Ra2NiFeO6 in R-3m by r²SCAN => density 8.25 g/cm³, energy above competing phases 23 meV/atom, cohesive energy 4.94 eV/atom
cubic Cr1 Ge1 Ru1 Ti1 in F-43m by GGA-PBE => density 8.16 g/cm³, energy above competing phases 146 meV/atom, cohesive energy 5.33 eV/atom, states at Fermi level 1.17 per eV per atom
trigonal K2 Pt1 S1 in P-3m1 by r²SCAN => density 4.45 g/cm³, cohesive energy 3.34 eV/atom
tetragonal Ga6 Ir7 Li5 Mn2 in P-4m2 by GGA-PBE => density 11.58 g/cm³, energy above competing phases 6 meV/atom, cohesive energy 4.55 eV/atom, states at Fermi level 0.43 per eV per atom
ZrCoSi in Pnma, no spin by r²SCAN => density 6.74 g/cm³, cohesive energy 5.83 eV/atom, states at Fermi level 0.64 per eV per atom
tetragonal Bi1 O4 Sc2 Zr1 in P4/mmm by r²SCAN => density 6.40 g/cm³, energy above competing phases 70 meV/atom, cohesive energy 6.53 eV/atom, states at Fermi level 0.07 per eV per atom
triclinic Fe1 H7 Li3 in P1 by r²SCAN => density 1.86 g/cm³, cohesive energy 2.60 eV/atom
trigonal Co2 Cr1 O6 in P-31m by r²SCAN => density 4.77 g/cm³, cohesive energy 4.63 eV/atom, states at Fermi level 0.576 per eV per atom